formula & system & theory & remark & O K-edge absorption onset shift relative to the same atom without the defect [eV] & O K-edge absorption centroid shift relative to the same atom without the defect [eV] \\
\hline
amorphous InGaZnO4 of low density (5.24 g/cm³) & O atom (neighbours Ga at 1.85 Å (which has 4 O), Ga at 1.93 Å (5 O), Zn at 2.12 Å (4 O), In at 2.25 Å (6 O); 3.6 Å from the defect) at an O vacancy (charge 0; the missing O was bonded to 2 In and 1 Ga; nearest metals In at 1.7 Å, In at 1.8 Å, Ga at 2.2 Å, Ga at 2.9 Å and In at 3.4 Å) & LAK with a full core hole on r²SCAN geometries & such values missed their lab check; a learned potential made the glass & -0.25 & 0.37 \\